Computed values

PBEsol + defect scattering theory run on MoSi₂ (molybdenum disilicide) (space group I4/mmm), chlorine substitutional on silicon (remark: not checked against measurements; only the initial slope, as a whole at.% may add far less) finished: orientationally averaged specific residual resistivity (dilute limit) = 133 μΩ cm per at.%